Calculated properties

According to RPBE on rescaled r2SCAN geometries, the B_i–Cl_Cu defect pair in cubic copper in Fm-3m (108-site supercell) (remark: not checked against measurements; the lone B has another site of nearly the same energy; only an order of magnitude, with no vibrational entropy) has a log10 of the equilibrium pairing constant (the pairs' concentration over the product of the lone atoms', all per host atom, in dilute solution at 100 °C) of 2.7 and a log10 of the equilibrium pairing constant (the pairs' concentration over the product of the lone atoms', all per host atom, in dilute solution at 400 °C) of 2.0.

At the one-shot HSE06 on r2SCAN+rVV10 orbitals and geometries level, a t-Hf0.5Zr0.5O2 (001) slab in vacuum (P42/nmc, 6 cation layers) (indexed on a 3.6 × 3.6 × 5.2 Å cell, Hf and Zr in alternate planes, with 1 × (O replaced by 2 F) on each face per 26 Å² cell) (remark: not checked against measurements; the film left that phase as it relaxed, and what it became depends on the search) shows an excess energy per surface area (mean of both faces, relative to the crystal and free HF and H2O at 0 K) of -0.444 J/m², an energy relative to the bulk monoclinic (P21/c) phase and free HF and H2O at 0 K of 7.2 meV per cation and an energy change from the bare film (per O replaced by 2 F, taking up HF and giving off H2O, negative if favorable) of -2.786 eV.